According to ωB97M-V//r²SCAN+rVV10, the reaction N-H* + SnCl4 → N-SnCl3* + HCl on amorphous Si3N4 with 4.3 NH2 and 4.3 NH per nm² (1.16 nm² cell) (remark: r2SCAN+rVV10 missed its lab check on barriers; its edge-sharing tetrahedra may be unusually reactive; one patch of a glass that a learned potential made; the saddle may be that of another motion; the slab has a lower form) has an activation barrier (from the adsorbed state) of 0.74 eV, a transition-state energy (relative to the separated reactants) of -0.83 eV and a largest barrier from a minimum on the path itself of 0.86 eV.
According to r2SCAN, an O atom (bonded to 1 In and 3 Ga; 3.75 Å from the defect) at interstitial H (charge -1; as H on metal; nearest metals Zn at 1.7 Å, Zn at 2.1 Å, Ga at 2.5 Å, In at 3.2 Å and Zn at 3.4 Å) in non-crystalline In–Ga–Zn oxide with [In]:[Ga]:[Zn] = 1:3:2 (remark: such values missed their lab check; a learned potential made the glass; usually not the lowest form at this charge) has a quadrupole coupling C_Q of ¹⁷O of 2.94 MHz and a field-gradient asymmetry η of 0.88.
At the r²SCAN-D4//ωB97X-D3(BJ) level, cleavage of the CN–Cl bond in gas-phase ClCN (parent molecule: cyanogen chloride) (remark: not checked against measurements) shows a bond dissociation energy at 0 K of 4.44 eV.
According to r²SCAN-D4//PBE0-D3(BJ), the gas-phase reaction [In(vinyl)3]2 → 2 In(vinyl)3 (remark: not checked against measurements) has a dissociation enthalpy at 298 K of 83.3 kJ/mol.